Li7Nb8O24 [P1] | DFT-r2SCAN | G: 65.6 GPa | tensile modulus: 164 GPa | Poisson's ratio ν: 0.25 | ρ_calc: 4.58 g cm⁻³ | inverse volume compressibility: 108 GPa | A^U: 0.11
Pd₃Ti₃Ge₂Si [P-62m, hexagonal] | DFT-r2SCAN | ΔE_f: -0.8 eV/atom